AlTaTiC (space group P-6m2), manganese on the titanium site (Mn_{Ti}), sublattice concentration 1/8 by v2-sregTM → DOS within ~0.4 eV of EF 0.362 states/eV per atom, spin polarisation in the vicinity of the Fermi level 2.86 %, total magnetization of the cell 2.155 Bohr magnetons, largest on-site spin moment 2.492 Bohr magnetons
ZnRhY (space group P31m) by r2SCAN → DOS within ~0.4 eV of EF 0.486 states/eV per atom
WNb3Ta4 (space group P4/mmm), neutral vacant tungsten site (Va_{W}), supercell of 32 atoms by OFR2 → DOS within ~0.4 eV of EF 1.267 states/eV per atom
Rh6HfGe3P (space group P-6m2), gallium on the germanium site (Ga_{Ge}), sublattice concentration 1/9 by HSE06 → DOS within ~0.4 eV of EF 0.311 states/eV per atom
Al2CuPt2MnTi2 (space group P-4m2), neutral vacant copper site (Va_{Cu}), supercell of 32 atoms by HSE06 → DOS within ~0.4 eV of EF 0.198 states/eV per atom
CsCl-type CoSi (space group Pm-3m), Ti substituting for Co, 25% Ti by HSE06 → DOS within ~0.4 eV of EF 0.419 states/eV per atom, spin polarisation in the vicinity of the Fermi level -35.98 %, total magnetization of the cell 2.649 Bohr magnetons, largest on-site spin moment 1.120 Bohr magnetons
gamma′-Co3Ti by WC → DOS within ~0.4 eV of EF 1.270 states/eV per atom, spin polarisation in the vicinity of the Fermi level -44.40 %, largest on-site spin moment 0.954 Bohr magnetons
AlGaCa2 (space group Cmcm), neutral hydrogen interstitial (H_{i}), supercell of 32 atoms by HISS → DOS within ~0.4 eV of EF 0.412 states/eV per atom
beta-niobium subcarbide (space group P-31m) by PBEsol → DOS within ~0.4 eV of EF 0.496 states/eV per atom
Sn2Y2La2O (space group I4/mmm), neutral antisite tin on the yttrium sublattice (Sn_{Y}), supercell of 35 atoms by PBEsol → DOS within ~0.4 eV of EF 0.756 states/eV per atom
InHgCl (space group I4/mmm), zinc on the indium site (Zn_{In}), sublattice concentration 1/10 by HSE06 → DOS within ~0.4 eV of EF 0.098 states/eV per atom
In3PdMg12 (space group P4/mmm), neutral boron interstitial (B_{i}), supercell of 32 atoms by PBEsol → DOS within ~0.4 eV of EF 0.412 states/eV per atom
Mo5W2 (space group I4/mmm), neutral antisite tungsten on the molybdenum sublattice (W_{Mo}) (next to 8 W), supercell of 35 atoms by PBEsol → DOS within ~0.4 eV of EF 0.586 states/eV per atom
yttrium tetraboride (YB4) (space group P4/mbm), zirconium on the yttrium site (Zr_{Y}), sublattice concentration 1/8 by optB88-vdW → DOS within ~0.4 eV of EF 0.119 states/eV per atom
Hf3Ta4C7 (space group P-1), Zr substituting for Hf (site 2 of 2), 1 in 6 by r2SCAN → DOS within ~0.4 eV of EF 0.258 states/eV per atom
La4Te3S (space group R-3m), neutral vacant tellurium site (Va_{Te}) (site 2 of 2), supercell of 32 atoms by BEEF-vdW → DOS within ~0.4 eV of EF 0.849 states/eV per atom
Sr2IrPt3Ge4 (space group P-4m2), neutral Ge interstitial, 30-atom cell by optPBE-vdW → DOS within ~0.4 eV of EF 0.436 states/eV per atom
NbCrPt6 (space group P4/mmm), neutral Nb vacancy, 32-atom cell by r2SCAN → DOS within ~0.4 eV of EF 0.888 states/eV per atom, spin polarisation in the vicinity of the Fermi level 37.55 %, largest on-site spin moment 3.479 Bohr magnetons
Al4Cu4WTa3 (space group Cm), hafnium on the tantalum site (Hf_{Ta}) (next to 7 Al, 5 Cu, 1 Ta and 3 W), sublattice concentration 1/9 by PBEsol → DOS within ~0.4 eV of EF 0.467 states/eV per atom
PdFe3Ti4 (space group P4/mmm), neutral vacant iron site (Va_{Fe}) (site 3 of 3), supercell of 32 atoms by PBEsol → DOS within ~0.4 eV of EF 0.913 states/eV per atom, total magnetization of the cell 0.000 Bohr magnetons, largest on-site spin moment 0.000 Bohr magnetons
DyIr2Si2 (space group I4/mmm), neutral Ir vacancy, 25-atom cell by TASK → DOS within ~0.4 eV of EF 0.612 states/eV per atom, spin polarisation in the vicinity of the Fermi level -51.44 %, total magnetization of the cell 24.8 Bohr magnetons, largest on-site spin moment 4.739 Bohr magnetons
HfNi2Ge2 (space group I4/mmm), neutral vacant nickel site (Va_{Ni}), supercell of 25 atoms by PBEsol → DOS within ~0.4 eV of EF 0.575 states/eV per atom
ZnPt3Ca2 (space group R-3m) by LDA → DOS within ~0.4 eV of EF 0.355 states/eV per atom
Ge3Si3C4 (space group Imm2), gallium on the germanium site (Ga_{Ge}) (site 1 of 3), sublattice concentration 1/15 by GFN1-xTB (tight binding) → DOS within ~0.4 eV of EF 0.130 states/eV per atom